DFT results

| compound | space group | theory | result |
|---|---|---|---|
| CsTe4Se2 | #1 | phonons at Γ and the response to a field (r²SCAN+rVV10) | AMSET input static dielectric constant ε0 19.7; effective polar phonon energy 10 meV |
| BaSi6N8 | #44 | DFT-r2SCAN | low-frequency dielectric constant 11 |